Formula	Space group	Case	Method	Remark	Result	measured
TiW2NiSi4	Pm	-	DFT-r2SCAN	-	lattice parameter a 4.775 Å; cell parameter along the b axis 4.008 Å; unit-cell parameter c 5.794 Å; density 8.924 g/cm^3; average nearest-neighbor distance 2.400 Å; lattice parameter β (conventional cell) 100.2 °	-
Ti6NbAl5	Cmmm	under biaxial strain of +2.4% in the (010) plane	DFT-r2SCAN	-	lattice parameter a 4.630 Å; cell parameter along the b axis 13.42 Å; unit-cell parameter c 6.495 Å; density 4.237 g/cm^3; average nearest-neighbor distance 2.722 Å; minimum first-shell distance around Ti 2.683 Å	-
CuGaOSe	P3m1	under 10 GPa	DFT-r2SCAN	-	lattice parameter a 3.507 Å; unit-cell parameter c 5.760 Å; density 6.176 g/cm^3; average nearest-neighbor distance 1.987 Å; minimum first-shell distance around Se 2.297 Å; longest center-to-vertex distance in the Se coordination polyhedron 2.369 Å	-
BiSeI	P21/m	under biaxial strain of +1% in the (100) plane	r²SCAN+D3(BJ)	-	lattice parameter a 6.708 Å; cell parameter along the b axis 4.268 Å; unit-cell parameter c 7.602 Å; density 6.335 g/cm^3; average nearest-neighbor distance 2.946 Å; minimum first-shell distance around I 3.243 Å	unstrained BiSeI (Pnma): density 7.16 g/cm³ (298 K, X-ray)
Y2Co4Si3P	P4mm	FM state	DFT-PBEsol	-	lattice parameter a 3.819 Å; unit-cell parameter c 9.572 Å; density 6.288 g/cm^3; average nearest-neighbor distance 2.379 Å	-
Ge3Se4	C2/m	-1.6% biaxial strain in the (010) plane	DFT-r2SCAN	-	lattice parameter a 14.26 Å; cell parameter along the b axis 3.802 Å; unit-cell parameter c 6.490 Å; density 5.622 g/cm^3; average nearest-neighbor distance 2.625 Å; minimum first-shell distance around Se 2.582 Å	-
Cu3As2O8	P-1	-1.5% uniaxial strain along [100]	DFT-HSE06	not the ground state	lattice parameter a 4.998 Å; cell parameter along the b axis 5.639 Å; unit-cell parameter c 6.390 Å; density 4.901 g/cm^3; average nearest-neighbor distance 1.736 Å; minimum first-shell distance around As 1.656 Å	unstrained Cu3As2O8 (lammerite, P21/c): density 5.18 g/cm³
Co2Mo2Si3Ge	P4mm	-	DFT-r2SCAN	-	lattice parameter a 2.909 Å; unit-cell parameter c 11.80 Å; density 7.760 g/cm^3; average nearest-neighbor distance 2.492 Å	-